- fluorinated (-111) face of monoclinic-phase HfO2 carrying 18.3 fluorine atoms per square nanometer, surface F atom (bonded to 2 Hf; 0.3 Å below the adsorbate-free surface's top heavy atom; one of 2 alike) beside intact adsorbed Si(OEt)4, coverage = 0.76/nm2: HSE06 ΔSCF on r2SCAN+rVV10 geometries (remark: its lab check passed, but had no case like this; the surface is metastable, as it has a lower form; a bond of the surface opens) F 1s binding energy (referenced to the vacuum level of the adsorbate-free surface, calibrated to one measured line) 692.64 eV